* ordered PtS₀.₅SeTe₀.₅ (Cm, monoclinic), substitutional iodine impurity at the sulfur site (I_S) (site 1 of 2), on 1 of 6 sublattice sites: HISS mean density of states in a window of roughly ±0.4 eV centred on EF 0.172 states/eV per atom
* TiRh (Cmcm), (001) surface, 8.5 Å film: DFT (r2SCAN) work function Φ 4.4 eV
* AlLu₂O₆Sc (R3, rhombohedral), substitutional hafnium impurity at the scandium site (Hf_Sc), on 1 of 4 sublattice sites: DFT-PBEsol cell spin magnetic moment 1 μB, maximum atom-resolved spin moment 0.093 μB
* W2RuPt (I4/mmm), (100) surface, 3.9 Å film: DFT (LDA) (remark: doubtful: it includes the strain energy of another functional's geometry) E_surf 3.6 J/m^2
* WRhPt (Imm2), (110) surface, 8.9 Å film: DFT (r2SCAN) ⟨dNN⟩ 2.629 Å, film thickness measured between the outermost atomic centers 6.749 Å, smallest interatomic separation 2.564 Å
* Ga₆Sr (P4/mmm, tetragonal), neutral boron interstitial (Bᵢ), 28 atoms per supercell: vdW-DF2 mean density of states in a window of roughly ±0.4 eV centred on EF 0.336 states/eV per atom
* InPdPtY (P6₃mc, hexagonal), substitutional titanium impurity at the yttrium site (Ti_Y), on 1 of 8 sublattice sites: hybrid DFT (HSE06) substitutional energy 1.9 eV
* CrRh₃(11-20) slab (P-6m2, hexagonal), film thickness 5.3 Å: HSE03 mean density of states in a window of roughly ±0.2 eV centred on EF 1.018 states/eV per atom
* scheelite-type barium tungstate, substitutional hafnium impurity at the tungsten site (Hf_W), on 1 of 8 sublattice sites: DFT-PBEsol cell spin magnetic moment 2 μB, maximum atom-resolved spin moment 0.377 μB
* Rb₆Se₅Te (P31m, trigonal): vdW-DF2 (remark: doubtful: the cell and its end members may not have kept one structure) ΔH_mix relative to RbSe (P-62m) and RbTe (P-62m) 4.998 meV/atom
* KAgCO₃ (potassium silver carbonate) (Ibca, orthorhombic), substitutional fluorine impurity at the oxygen site (F_O) (4-fold site), on 1 of 12 sublattice sites: r2SCAN+D3(BJ)-ATM substitutional energy 1.2 eV
* InPtRhSc, (100)-oriented film, thickness ~11 Å, Sn replacing the outermost In atoms: hybrid DFT (HSE06) (remark: doubtful) mean density of states in a window of roughly ±0.2 eV centred on EF 0.322 states/eV per atom
* FFrO₂Se(010) slab (P2₁/m, monoclinic), film thickness 16.5 Å: BEEF-vdW electron affinity χ 2.9 eV
* Ag₄Al₂Ga (Pm, monoclinic): PET-MAD-S 1.6 (machine-learned potential) E_form 0.0 eV atom⁻¹
* PuP (plutonium monophosphide) (Fm-3m, cubic), substitutional tellurium impurity at the phosphorus site (Te_P), on 1 of 16 sublattice sites: PET-OMat-S (machine-learned potential) substitutional energy 0.6 eV
* GePdPt(11-20) slab (P3m1, trigonal), film thickness 4.1 Å: hybrid DFT (HSE06) (remark: doubtful: it includes the strain energy of another functional's geometry) E_surf 1.4 J/m^2
* AsCuSr(11-20) slab (P6₃/mmc, hexagonal), film thickness 6.3 Å: DFT (r2SCAN) E_surf 1.0 J/m^2
* Mg9Si5 (P63/m), Pb substituting for Si (site 3 of 3), 1 in 10: DFT-PBEsol substitutional energy 0.3 eV
* Cd4S3Se (Pmmm): DFT (r2SCAN) volume 21 Å^3/atom
* La2NiCuGe4 (C2), Si substituting for Ge (site 2 of 4), 1 in 16: DFT (r2SCAN) mean density of states in a window of roughly ±0.4 eV centred on EF 0.335 states/eV per atom
* Al₄CuGdGe₂ (C2/m, monoclinic): DFT-PBEsol net magnetization 0.9 μB/atom
* In₂N₄ScY(010) slab (P2₁/m, monoclinic), film thickness 8.3 Å: HISS (remark: doubtful: it includes the strain energy of another functional's geometry) E_surf 2.4 J/m^2
* PtTa₈ (Fmmm, orthorhombic): DFT-PBEsol bulk modulus B0 221 GPa
* HLiTe(110) slab (Pmc2₁, orthorhombic), film thickness 11.2 Å: SevenNet-0 (machine-learned potential) E_surf 0.2 J/m^2